Simulation summary

Formula & Functional & Distance to the nearest Mo atom (at the easiest hop's saddle) [Å] & Height above the clean surface's outermost atom (at the easiest hop's saddle) [Å] & Bader charge (at the easiest hop's saddle) [e] & Magnitude of its Hirshfeld spin moment (at the easiest hop's saddle) [μB] \\
\hline
isolated H adatom on Mo(100) & DFT (PBEsol) & 2.01 & 0.58 & -0.43 & 0.00 \\